Computed values

crystal & space group & method & theoretical energy gap, corrected for any spin-orbit coupling, minus the depth of the self-trapped hole (STH) state measured from the VBM [eV] \\
\hline
Mg$_{2}$ZnO$_{3}$ & Immm & derived from HSE06, and from the study of self-trapping (r2SCAN, with the carrier's self-interaction removed), with any spin-orbit correction & 3.64 \\
Zn$_{3}$P$_{2}$S$_{8}$ & P$\bar{4}$n2 & derived from HSE06, and from the study of self-trapping (r2SCAN, with the carrier's self-interaction removed), with any spin-orbit correction & 2.67 \\
zinc-blende magnesium monosulfide & - & derived from HSE06, and from the study of self-trapping (r2SCAN+rVV10, with the carrier's self-interaction removed), with any spin-orbit correction & 3.78 \\
Ba$_{2}$CuO$_{2}$Cl & R$\bar{3}$m & derived from HSE06, and from the study of self-trapping (r2SCAN+rVV10, with the carrier's self-interaction removed), with any spin-orbit correction & 2.81 \\
Ti$_{3}$SnO$_{8}$ & Cmmm & derived from HSE06, and from the study of self-trapping (r2SCAN, with the carrier's self-interaction removed), with any spin-orbit correction & 2.32 \\
Pb$_{6}$SiO$_{8}$ & P6$_{3}$mc & derived from HSE06, and from the study of self-trapping (r2SCAN, with the carrier's self-interaction removed), with any spin-orbit correction & 2.32 \\
Al2SeS2 & Cc & derived from HSE06, and from the study of self-trapping (r2SCAN, with the carrier's self-interaction removed), with any spin-orbit correction & 2.56 \\
Zr$_{3}$GeO$_{8}$ & I$\bar{4}$2m & derived from HSE06, and from the study of self-trapping (r2SCAN, with the carrier's self-interaction removed), with any spin-orbit correction & 4.36 \\
ordered inverse spinel dizinc stannate & P4$_{1}$22 & derived from HSE06, and from the study of self-trapping (r2SCAN, with the carrier's self-interaction removed), with any spin-orbit correction & 2.17 \\
lithium magnesium germanate & Pmn2$_{1}$ & derived from HSE06, and from the study of self-trapping (r2SCAN, with the carrier's self-interaction removed), with any spin-orbit correction & 3.67 \\
ZnH$_{6}$C$_{5}$O$_{4}$ & P2/c & derived from HSE06, and from the study of self-trapping (r2SCAN+rVV10, with the carrier's self-interaction removed), with any spin-orbit correction & 4.84 \\
BaW$_{2}$O$_{6}$ & C2/m & derived from HSE06, and from the study of self-trapping (r2SCAN, with the carrier's self-interaction removed), with any spin-orbit correction & 0.97 \\